* (110) aluminum arsenide surface: DFT (r2SCAN) r2SCAN energy change on adsorption of H2 without dissociation -0.06 eV
* CuO8TbW2 (P-1), Cl interstitial: the study of a defect (r2SCAN, against HSE06's band edges) defect formation energy for a midgap Fermi level, minimized over the allowed atomic chemical potentials 3.03 eV, interstitial E_f at E_F = E_g/2 (elemental chemical potential) 1.83 eV
* GaHgSbTe (R3m): r2SCANh formation energy per atom -0.24 eV per atom
* Al2CaO16Si6 (P1): DFT (r2SCAN) modulus of elasticity in shear 36 GPa, tensile modulus 90 GPa
* Zn2GeS4 (I-4), (001) surface: DFT (r2SCAN) r2SCAN energy change on adsorption of H2 without dissociation -0.07 eV
* NbPt3 (Pmmn): DFT (r2SCAN) modulus of elasticity in shear 91 GPa, tensile modulus 245 GPa
* In2IrNd (Cmcm): r2SCAN+rVV10 (remark: 4f moments left out) magnetization M 0.00 μ_B/atom
* Ba3Pd2Zn3 (Cmcm): DFT (r2SCAN) calculated band gap 0.00 eV
* LaNiSb (P63/mmc): DFT (r2SCAN) incompressibility 88 GPa
* AlO6Sc3 (R-3): an optimally tuned hybrid calculated band gap 7.25 eV
* GaPd4Si (Pnma): DFT (r2SCAN) formation energy per atom -0.67 eV per atom
* As4Cd2GeSn (I-4), Ni interstitial: the study of a defect (r2SCAN+rVV10, against HSE06's band edges) defect formation energy for a midgap Fermi level, minimized over the allowed atomic chemical potentials 1.75 eV, interstitial E_f at E_F = E_g/2 (elemental chemical potential) 1.22 eV
* O3PrV (Pnma): r2SCAN+rVV10 incompressibility 188 GPa
* Zn5SeS4 (I-4m2): DFT (r2SCAN) (remark: no self-trapped carrier was found) self-trapped hole (STH) binding energy 0.00 eV
* Al3BaSi (I4mm): DFT-PBEsol volume per atom 21.8 Å^3/atom
* Ag2GeTeSe2 (Imm2): r2SCAN+rVV10 magnetization M 0.00 μ_B/atom